DFT results

AgNiO2, (001) slab, ca. 7 Å thick, in the ordered crystal's own setting / HSE06 (remark: doubtful) / theoretical band gap E_g: 1.26 eV
Sc6IrSb2 in P31m, neutral Sb-on-Sc antisite (11-fold site), 27-atom cell / r²SCAN / mean outward displacement of first-shell atoms from the defect site: 0.026 Å / maximum change in position of a host atom: 0.435 Å
Sc2Pd2Ag in P4/mbm, (100)-oriented surface, 7.3-Å-thick slab / HSE06 (remark: doubtful: it includes the strain energy of another functional's geometry) / surface energy γ: 1.45 J m⁻²
Mg2TiO4 in P4122, Mo substituting for Ti, 1 in 4 / M06-2X / theoretical energy gap between occupied and unoccupied states: 5.657 eV / total magnetic moment per cell: 2 μB / highest spin magnetic moment among all atomic sites: 1.734 μB
HfZr2C3 in P-3m1, (10-10)-oriented surface, 8.5-Å-thick slab / PBEsol / surface energy γ: 4.03 J m⁻²
MgYPt2, (110) slab, ~7 Å thick, outermost Mg replaced by Al / HSE03+SOC / mean density of states in a window of roughly ±0.2 eV centred on E_F: 0.254 states/eV per atom
Sr3VN3 in Cmcm, neutral Sr vacancy defect (Va_Sr) (site 2 of 2), supercell of 28 atoms / PBEsol / theoretical largest E_g near the Fermi energy: 0.310 eV / theoretical energy gap between occupied and unoccupied states: 0.030 eV
MgHg4Se2S2Te in C2 / HSE06 (remark: doubtful: it includes the strain energy of another functional's geometry) / ΔH_mix relative to MgHg4S4Te (I-4m2) and MgHg4Se4Te (I-4m2): -7.672 meV atom⁻¹
NaCl-type InAs, Hg incorporated on the In sublattice (Hg_In), 1 of 16 replaced / SOGGA (remark: doubtful: it includes the strain energy of another functional's geometry) / substitution energy: 0.56 eV
BaMg3Ga2 in P-1, neutral Ba vacancy, 36-atom cell / SCAN+rVV10 / mean density of states in a window of roughly ±0.4 eV centred on E_F: 0.491 states/eV per atom
Mg2Zn3SSe4 in R3m / HSE06 / theoretical largest E_g near the Fermi energy: 2.694 eV / theoretical energy gap between occupied and unoccupied states: 2.694 eV
SrCa3Pd2Ni2As8 in Cm / PBEsol+DMFT / largest local d moment surviving at long times in the paramagnet: 0.073 μB / largest instantaneous d-shell magnetic moment: 0.991 μB / mass enhancement m*/m: 1.107